Computed values

Bi2GeS4 [Pnma]
functional: r2SCAN+rVV10 and r2SCAN
strongest infrared line wavenumber: 123 cm^-1
IR intensity of the most intense mode: 1987 km/mol
total infrared absorption intensity: 5961 km/mol
highest LO frequency of the IR-active modes: 315 cm^-1

SrC2O2N2 [R3c, No. 161]
functional: r2SCAN
strongest infrared line wavenumber: 1506 cm^-1
IR intensity of the most intense mode: 993 km/mol
total infrared absorption intensity: 4994 km/mol
highest LO frequency of the IR-active modes: 1601 cm^-1

HfMo2O8 [P-3m1, No. 164]
functional: r2SCAN+rVV10 and r2SCAN
strongest infrared line wavenumber: 769 cm^-1
IR intensity of the most intense mode: 9378 km/mol
total infrared absorption intensity: 13665 km/mol
highest LO frequency of the IR-active modes: 1018 cm^-1

WO(SO4)2 [P21/c, No. 14]
functional: r2SCAN+rVV10 and r2SCAN
strongest infrared line wavenumber: 1376 cm^-1
IR intensity of the most intense mode: 831 km/mol
total infrared absorption intensity: 7353 km/mol
highest LO frequency of the IR-active modes: 1436 cm^-1

alpha-AgSbS2 [C2/c]
functional: r2SCAN
strongest infrared line wavenumber: 278 cm^-1
IR intensity of the most intense mode: 288 km/mol
total infrared absorption intensity: 1158 km/mol
highest LO frequency of the IR-active modes: 336 cm^-1

tetragonal Ba2YTaO6
functional: r2SCAN
strongest infrared line wavenumber: 525 cm^-1
IR intensity of the most intense mode: 2754 km/mol
total infrared absorption intensity: 11685 km/mol
highest LO frequency of the IR-active modes: 691 cm^-1

zircon-type DyAsO4
functional: r2SCAN
strongest infrared line wavenumber: 793 cm^-1
IR intensity of the most intense mode: 1638 km/mol
total infrared absorption intensity: 3903 km/mol
highest LO frequency of the IR-active modes: 938 cm^-1

Sr2Al(CO3)F5 [P21/c, No. 14]
functional: r2SCAN
strongest infrared line wavenumber: 1426 cm^-1
IR intensity of the most intense mode: 1381 km/mol
total infrared absorption intensity: 5416 km/mol
highest LO frequency of the IR-active modes: 1543 cm^-1